{"formula": "pyrochlore calcium pyroantimonate", "case": "element: O", "xc": "r²SCAN, with a core hole", "mean O 1s binding energy with a core hole [eV]": 529.84, "range of the O 1s binding energies over the sites [eV]": 3.44}